Simulation summary

migration of the C atom deeper into Nb at its (110) surface, 1.6 C nm⁻², initial state: lowest-energy site ≤ 2.15 Å deep, final state: lowest-energy site 2.15–4.3 Å deep by BEEF-vdW on rescaled rev-vdW-DF2 geometries -> overall energy barrier without zero-point correction 1.67 eV
H interstitial in amorphous In-Ga-O (In:Ga = 1:1) by HISS (remark: a learned potential made the glass; the activation energy is too high, to judge by measurements) -> σ(E_m) for long-range migration from the deepest site, over samples, q = +1 0.15 eV
Sb_Sn substitutional impurity in free-standing monolayer SnSe with a puckered honeycomb lattice by rev-vdW-DF2 (remark: one charge is never the lowest in HSE06 (negative U); such values missed their lab check) -> (+/0) charge transition level above the VBM 0.83 eV, donor ionization energy (+/0) 0.18 eV, CTL (+1/0) w.r.t. vacuum -3.71 eV, acceptor ionization energy (0/-) 0.72 eV, (0/-) charge transition level below the CBM 0.30 eV, CTL (0/-1) w.r.t. vacuum -3.82 eV
amorphous HfO2 with 6.7 OH per nm², reaction O-H* + HfCl4 → O-HfCl3* + HCl at a full inhibitor layer of ethanethiol (bound by EtSH + OH* → C2H5S* + H2O; 3.3 per nm²), less one molecule per cell,, 1.19 nm² cell, gas at 10 Pa by transition-state theory on ωB97M-V//r2SCAN+rVV10 (remark: not checked against measurements; one patch of a glass that a learned potential made; with estimated vibrations) -> log10 of the net rate per site in s⁻¹ at 150 °C, for this reaction in the absence of competing ones -8.2, log10 of the net rate per site in s⁻¹ at 250 °C, for this reaction in the absence of competing ones -4.1, log10 of the net rate per site in s⁻¹ at 350 °C, for this reaction in the absence of competing ones -1.4